First-principles data

compound & space group & system & functional & density of states within about 0.4 eV of the Fermi energy [states/eV per atom] \\
\hline
Au3Sb2 & No. 72 & substitutional Sn impurity at the Sb site (Sn_Sb), substitution level 1/12 & DFT-LDA & 0.405 \\
Rh9La3P2 & No. 164 & substitutional S impurity at the P site (S_P), substitution level 1/4 & optB88-vdW & 0.601 \\